substrate-free HfO2 film with a thickness of 6 cation layers, cut parallel to the (100) plane of the polar Pca21 crystal, polar axis c, 1×2 cell, bare, doped with 1 Al for Hf and 1 interstitial H per 51 Å² cell, dopants in the outermost cation layer
functional: LDA on r2SCAN+rVV10 geometries
remark: not checked against measurements; the doped film is only metastable
solution energy (taking up corundum and H2O and giving off monoclinic HfO2): -1.170 eV per Al
change on doping in the vacuum-level step (face near the dopants minus far face): -0.24 eV